Simulation summary

reaction Ru(EtCp)* + O* → Ru* + cyclo[C(CH2CH3)(O)CHCHCHCH]* on Ru(0001); RPBE//rev-vdW-DF2 (remark: this method puts whole depositions too far uphill); reaction energy (each species adsorbed separately) 2.01 eV
Si(001)-(2×1) with all other surface sites capped by H, reaction Si2H5* + H* → SiH2* + SiH4(g) (elimination from an adsorbed fragment; the group's SiH3 leaves with the other site's H, and its Si atom bonds to that site) at the two atoms of one dimer (Si-Si2H5 and Si-H), 2.36 nm² cell; HSE06-D3(BJ)//r2SCAN+rVV10 with a CCSD(T) cluster correction (remark: not checked against measurements); reaction energy (to the separated products) 1.44 eV; reaction energy (to the adsorbed products, before desorption) 1.14 eV; desorption energy of the gaseous product 0.30 eV
CH<sub>3</sub>N(a) → CH<sub>3</sub>(a) + N(a) on the Mo(111) facet; optB88-vdW//rev-vdW-DF2 (remark: not checked against measurements); reaction energy (each species adsorbed separately) -0.63 eV
clean W(110), reaction C2H5S* → C2H5* + S* at a full inhibitor layer of ethanethiol (bound by EtSH → C2H5S* + ½ H2; 6.1 per nm²), 1.48 nm² cell; rev-vdW-DF2//r2SCAN+rVV10 (remark: r2SCAN+rVV10 missed its lab check on layers' densities and losses; other bonds change too; the products may lie far above their lowest places); reaction energy (to the adsorbed products) -0.27 eV